* Mn3Ni3Sn2 [Pm], +2.4% uniaxial strain along [100]: DFT (r2SCAN) DOS within ~0.2 eV of E_F 0.506 states/eV per atom, spin polarisation in the vicinity of the Fermi level -9.30 %, largest atomic spin magnetic moment 3.783 μB
* Pt2Al3 [P-3m1]: DFT-PBE DOS within ~0.2 eV of E_F 0.177 states/eV per atom, directionally averaged bare plasma frequency 5.403 eV, bare in-plane plasma frequency ω_p,ab 5.897 eV, bare c-axis plasma frequency ω_p,c 4.247 eV, ⟨ρλ⟩ (orientational average) 17.14 10⁻¹⁶ Ω m², (ρλ)_ab 14.39 10⁻¹⁶ Ω m²